Calculated properties

At the r²SCAN+rVV10 level, F8InNb4O8Tl3 (P1) shows a bulk modulus of 53 GPa.
At the r²SCAN+rVV10 level, Al3CdLiSb4 (P-42m) shows a bulk modulus of 53 GPa.
According to DFT-r2SCAN, CoP3PtS (P21) (no spin) has a bulk modulus of 168 GPa.
According to r²SCAN+U, AlBMnO4 (Pnma) has a bulk modulus of 176 GPa.
At the DFT-PBEsol level, Ni3GaGe2 (P6/mmm) shows a bulk modulus of 156 GPa.
At the DFT-r2SCAN level, As3PSn2 (Imm2) shows a bulk modulus of 25 GPa.
According to r²SCAN+rVV10, AsMo2Te4 (P-3m1) has a bulk modulus of 38 GPa.
According to r²SCAN+rVV10, LiSe2Ta (R3m) has a bulk modulus of 77 GPa.
According to DFT-r2SCAN, HfIn2O5 (Pnma) has a bulk modulus of 161 GPa.
According to r²SCAN+U, Co3(C2O4)(SeO3)2 (C2/m) has a bulk modulus of 73 GPa.
According to DFT-r2SCAN, Cs2Sb2Sn (Ibam) has a bulk modulus of 14 GPa.
According to DFT-r2SCAN, Tl2In4GeSe8 (P21) has a bulk modulus of 16 GPa.
According to DFT-r2SCAN, AlInTe2 (R3m) has a bulk modulus of 17 GPa.
According to DFT-r2SCAN, BaCa(O2)2 (P-1) has a bulk modulus of 82 GPa.
At the DFT-r2SCAN level, As2Be8GeSe7Si2 (Pmm2) shows a bulk modulus of 80 GPa.
According to DFT-r2SCAN, F3NbO3Ta (R3m) has a bulk modulus of 145 GPa.